LDA run on tetragonal zirconia, (100) slab, 5.4-Å-thick slab (remark: doubtful: it includes the strain energy of another functional's geometry) finished: specific surface energy = 2.03 J/m^2; vs observed: ZrO2 (tetragonal, P42/nmc): mean surface energy = 0.9 J/m² (powder, nanostructure, surface enthalpy, nanocrystalline, area from XRD crystallite size, oxide melt solution calorimetry)
PBE run on rhombohedral bismuth phosphide in R3m, (11-20) slab, 6.1-Å-thick slab (remark: doubtful: it includes the strain energy of another functional's geometry) finished: specific surface energy = 0.49 J/m^2
revPBE run on cubic cobalt in Fm-3m, (001) slab, 7.0-Å-thick slab (remark: doubtful: it includes the strain energy of another functional's geometry) finished: specific surface energy = 2.68 J/m^2; vs observed: Co (Fm-3m): mean surface energy = 1.95 J/m² (solid at melting point)
PBEsol run on orthorhombic Si2CGe in Pmn21, (100) slab, 8.4-Å-thick slab (remark: doubtful: it includes the strain energy of another functional's geometry) finished: specific surface energy = 0.83 J/m^2
PBE+D3(BJ) run on CdSiAs2 in R3m, (11-20) surface, 8.2 Å film finished: specific surface energy = 0.40 J/m^2
PBEsol run on orthorhombic zinc germanium nitride, (100) slab, 8.2-Å-thick slab finished: specific surface energy = 1.73 J/m^2
PET-OMAD-S (machine-learned potential) run on rhombohedral ordered Mg0.5Zn0.5Se in R3m, (11-20) slab, 12.2-Å-thick slab finished: specific surface energy = 0.41 J/m^2
MACE-MPA-0 (machine-learned potential) run on InGaAlAs3 in P3m1, (11-20) surface, 6.2 Å film finished: specific surface energy = 0.53 J/m^2